{"compound": "peroxo species hosting self-trapped holes (charge state +2) in reduced-density a-InGaZnO4 (5.53 g/cm³)", "system": "within a few Å of an O site at E_V, initially d(O–Zn) = 1.89, 1.91 Å and d(O–In) = 2.13 Å", "method": "DD-PBE0", "remark": "a learned potential made the glass; not checked against measurements, and a related check on crystals missed; a single hole may be bound too weakly; one site in one model", "effective correlation energy U_eff [eV]": -0.03}
{"compound": "Si dangling bond backed by two C and one N near the nitrided SiO2/4H-SiC(11-20) interface", "system": "distance 0.7 Å from interface 2 into 4H-SiC", "method": "TASK", "remark": "one site in one model; the same calculation in HSE06 failed its lab check", "spacing of the (q/q−1) and (q+1/q) charge transition levels, U_eff = ε(q/q−1) − ε(q+1/q), at q = 0 [eV]": 1.56}
{"compound": "single O2 molecule in an interstitial position in amorphous 2:1 In-Ga oxide", "system": "void-adjacent site average", "method": "r2SCAN", "remark": "a learned potential made the glass; not checked against measurements, and a related check on crystals missed", "effective correlation energy U_eff [eV]": 0.22}
{"compound": "interstitial O in amorphous In-Ga-Zn-O with an In:Ga:Zn atomic ratio of 3:2:1", "system": "at a site where it rests at charge 0 as a peroxide ion, with O bonded to In at 2.15 Å, Zn at 2.17 Å, In at 2.55 Å, and O bonded to Ga at 1.88 Å, Zn at 2.19 Å", "method": "DD-PBE0", "remark": "a learned potential made the glass; not checked against measurements, and a related check on crystals missed; a single hole may be bound too weakly; one site in one model", "effective correlation energy U_eff [eV]": -0.71}